bare cubic TaN(100), distorted, surface Ta atom (bonded to 5 N, and to P of the adsorbate; 0.6 Å below the adsorbate-free surface's top heavy atom) beside intact adsorbed PH3, coverage 0.65 per nm²; PBEsol ΔSCF on r2SCAN+rVV10 geometries (remark: its lab check passed, but had no case like this; the thin slab distorts; the surface is metastable, as it has a lower form; the slab is probably too thin, so it may be 0.4 eV off; its calibration, in a metal, may not carry over); Ta 4f7/2 binding energy (referenced to the Fermi level, calibrated to one measured line): 23.65 eV
Rh(cyclo[CH2CHCHCHCHCH]) adsorbed on Rh(211); rev-vdW-DF2; adsorbate net charge from Bader charge analysis: -0.03 e; change in work function due to adsorption of one adsorbate per 1.07 nm²: -0.94 eV; highest harmonic vibrational frequency of the adsorbate: 3068 cm⁻¹
orthorhombic Hf0.5Zr0.5O2(100) film on an amorphous SiO2 substrate, Zr atom (bonded to 6 O at 2.01 to 2.36 Å; 2.2 Å from the defect's centre; 3.7 Å into the orthorhombic Hf0.5Zr0.5O2 from the interface) at an O vacancy (charge 0; 1.8 Å into the orthorhombic Hf0.5Zr0.5O2 from the interface) in a stack; PBEsol ΔSCF on HSE06 geometries (remark: atoms' shifts narrowly missed their lab check; one small model of the interface; the alloy is an ordered stand-in); Zr 3d core-level shift relative to the same atom in the defect-free structure: -0.87 eV; Zr 3d binding-energy shift excluding final-state screening, vs. the same atom with no defect: -0.44 eV; final-state contribution to the Zr 3d core-level shift relative to the same atom without the defect: -0.43 eV
pair of neutral Sc and Fe atoms in vacuum, head-on impact, CM-frame energies, lowest electronic state obtained; scalar-relativistic LDA (remark: not checked against measurements); minimum interatomic separation R_min in a collision at 1000 eV: 0.502 Å; minimum interatomic separation R_min in a collision at 3000 eV: 0.3364 Å
clean Cu(111), inhibitor layer of benzenethiol (bound by PhSH → C6H5S* + ½ H2), 1.48 nm² supercell; optB88-vdW//r2SCAN+rVV10 (remark: r2SCAN+rVV10 missed its lab check on layers' densities and losses); reaction energy per added molecule from 0 to 0.7 per nm²: -1.44 eV; reaction energy per added molecule from 0.7 to 1.3 per nm²: -1.45 eV; reaction energy per added molecule from 1.3 to 2 per nm²: -1.60 eV; reaction energy per added molecule from 2 to 2.7 per nm²: -1.64 eV; reaction energy per added molecule from 2.7 to 3.4 per nm²: -0.99 eV; reaction energy per added molecule from 3.4 to 4 per nm²: -1.25 eV
MgO (Fm-3m, no. 225), P replacing O, charge 0, spin 1/2, about D3d symmetry, nucleus: P with 6 Mg at 2.31 Å, part of the defect and with the most spin; r2SCAN on HSE06 geometries (remark: the isotropic part lacks core polarization); isotropic ³¹P hyperfine coupling constant: 56.6 MHz; ³¹P dipolar HFC A_dip (A∥ = A_iso + 2A_dip): 248 MHz
bare (10-10) face of GaN with +3.0% strain parallel to the surface, neutral Al atom on Ga's site, 1.40 nm² surface cell; RPBE//r2SCAN+rVV10 (remark: r2SCAN+rVV10 missed its lab check); segregation energy from the 6th layer to the outermost layer, negative when segregation is favoured: 0.39 eV; ΔE_seg(L6→L2), negative for favourable segregation: -0.07 eV; 6th-to-3rd-layer segregation energy, negative when segregation is favoured: 0.05 eV; segregation energy from the sixth to the fourth atomic layer, negative if favourable: 0.01 eV
clean Mo(110), tetrakis(dimethylamido)hafnium adsorbed on a full inhibitor layer of trimethoxy(propyl)silane (bound by Si(nPr)(OMe)3 → SiC5H13O2* + CH2O* + ½ H2; 2.0 per nm²), less one molecule per cell,, A = 1.54 nm², P = 10 Pa; transition-state theory on rev-vdW-DF2//r2SCAN+rVV10 (remark: not checked against measurements; with estimated vibrations); log₁₀ of the equilibrium fractional surface coverage of the undissociated molecule at 250 °C, reactions excluded: -12.3
B-Ta2O5 (C2/c, no. 15), Be replacing Ta; DFT-r2SCAN (remark: this charge state isn't settled); net atomic charge of Be from Bader analysis, defect charge state +3: 1.77 e; net atomic charge of Be from Bader analysis, defect charge state +2: 1.77 e; net atomic charge of Be from Bader analysis, defect charge state +1: 1.77 e; net atomic charge of Be from Bader analysis, defect charge state 0: 1.77 e; net atomic charge of Be from Bader analysis, defect charge state -3: 1.77 e
amorphous InGaZnO4 with a low mass density of 4.75 g cm⁻³, O atom (bonded to 3 In; 3.38 Å from the defect) at interstitial H (charge +1; as a hydroxyl; nearest metals In at 2.7 Å, In at 2.8 Å, Zn at 2.9 Å, In at 3.2 Å and In at 3.6 Å); DFT-r2SCAN (remark: such values missed their lab check; a learned potential made the glass; includes a lasting rearrangement of the glass; the sign means little, as η is near 1); C_Q(¹⁷O): -3.88 MHz; electric field gradient asymmetry parameter: 0.97
h-BN-like Ga0.75Sc0.25N with 2.08% La substitution on the cation sublattice, layers constrained to be planar, relaxed lattice parameters and positions (zero stress), one Ga35Sc12LaN48 SQS, no configurational averaging; DFT-PBEsol (remark: not checked against measurements); total energy relative to the wurtzite structure: 247.8 meV per formula unit
monoclinic HfO2 (P21/c, no. 14), Cr replacing Hf, charge -2, spin 2, about C1 symmetry, nucleus: O with 2 Hf at 1.97 to 2.08 Å and 1 Cr at 1.98 Å, 1.98 Å from the atom with the most spin; DFT-HSE06; Fermi contact hyperfine coupling a_iso of ¹⁷O: 0.58 MHz; A_dip(¹⁷O) (A∥ = A_iso + 2A_dip): 0.64 MHz; ¹⁷O C_Q: 0.94 MHz; asymmetry parameter η: 0.87; net spin within the atom's Voronoi cell: 0.042 electrons; s-orbital spin population in the atom's PAW sphere: -0.001 electrons
2H-WS2 (P63/mmc), C on S's site next to N on S's site, 2H polytype, at the measured lattice, charge -1, atom: C with 1 N at 1.68 Å and 3 W at 2.03 Å, part of the defect; r2SCAN ΔSCF (remark: such values missed their lab check); C 1s BE shift referenced to the carbon-on-sulfur defect with charge -2: 2.16 eV; initial-state component of the C 1s XPS chemical shift, referenced to carbon substituting for sulfur in the -2 charge state: 1.66 eV; final-state component of the C 1s CLS (vs. C_S with q = -2): 0.50 eV
gas-phase dissociative electron attachment e⁻ + Al(NEt2) → Al + NEt2⁻; CCSD(T)//ωB97X-D3(BJ) (remark: not checked against measurements); thermochemical onset at 0 K: 3.00 eV
LiPdIn2 (Fm-3m, no. 225); DFT-HSE06 (remark: not checked against measurements); spin-summed Fermi surface area: 24.8 Å⁻²; ⟨v_F⟩: 13.8 ×10⁵ m/s; N(E_F): 0.209 states/(eV atom)
trigonal YOF, S replacing F; r2SCAN with HSE06 band edges (remark: such peaks were too low in GaN; this method missed its lab check on levels); PL peak position for radiative electron capture by the 0 charge state: 3.31 eV
clean Si(001)-2×1, reaction GaCl(g) → GaCl* (adsorption of a growth species), 2.36 nm² cell; HSE06-D3(BJ)//r2SCAN+rVV10 (remark: not checked against measurements); adsorption energy E_ads (negative if bound): -1.67 eV
the gas-phase reaction Al(CH3CH(CH2)CH3)2(acac) → Al(CH3C(O)CHC(CH2)O)(CH3CH(CH2)CH3) + CH3CH(CH3)CH3, acac: acetylacetonate; transition-state theory on r2SCAN-D4//PBE0-D3(BJ) with Lindemann falloff (remark: the same calculation in ωB97M-V missed its lab check on main-group rates); log10(k/s⁻¹) at 300 °C and 100 Pa N2: -6.5
Ge (Fd-3m) with Tl on 0.781% of the Ge sites (3.4×10²⁰ cm⁻³), periodic array of neutral dopants, at the undoped r2SCAN lattice, no spin-orbit coupling, conduction band edge taken at L; TASK on r2SCAN geometries (remark: the same calculation in HSE06 missed its lab check); Burstein–Moss shift of the undoped host at the same hole concentration in the rigid-band approximation: 0.450 eV; rigid-band m*_opt of the dopant-free host at matched hole concentration: 0.249 m_e; unscreened plasmon energy of the undoped host at matched hole density in the rigid-band approximation (RBA): 1.38 eV
SrAl2Si2 (P-3m1, no. 164), crystal structure from r2SCAN; DFT-PBEsol; (ρ₀λ)_a, constant mean free path: 50.9 ×10⁻¹⁶ Ω m²; resistivity–mean free path product for transport along c, constant-λ approximation: 123 ×10⁻¹⁶ Ω m²; ρλ product (constant mean free path, from the direction-averaged conductivity): 63.2 ×10⁻¹⁶ Ω m²
a-Al2O3 with a surface OH coverage of 7.2 per nm², bis(ethylbenzene)molybdenum adsorbed on a full inhibitor layer of acetylacetone (enol) (bound by Hacac + OH* → C5H7O2* + H2O; 3.6 per nm²), 1.11 nm² supercell; optB88-vdW//r2SCAN+rVV10 (remark: not checked against measurements; crowded by its periodic images; one patch of a glass that a learned potential made; the slab has a lower form); adsorption energy of the intact molecule, negative when bound: -1.14 eV
wurtzite AlN:O with 6.25% anion-site substitution and 2.08% of cation sites vacant for charge compensation, (0001) film at -2% biaxial strain, Al47N45O3 cell, single domain; r2SCAN+rVV10; clamped-ion piezoelectric constant e33: -0.51 C/m2; e33^int: 1.66 C/m2; clamped-ion C33: 504 GPa
Ru in place of one Co atom in the top plane of the ferromagnetic Co(0001) surface; rev-vdW-DF2 (remark: this method missed its lab check on pure metals); substitution energy of Ru for Co relative to solid Ru and ferromagnetic bulk Co: 0.64 eV; ΔE_seg (this site minus the equivalent site at 4.0 Å depth): -0.13 eV
a Si dangling bond (backed by two Si and one O) near the interface of Al2O3/SiO2 on Si(001), 0.6 Å into the Si from interface 1, the upper (001) face of Si against SiO2; TASK (remark: one site in one model; shallow levels aren't counted); equilibrium charge state at E_F = E_VBM of Si: 0.00 e; thermodynamically stable charge state for E_F at the Si CBM: -1 e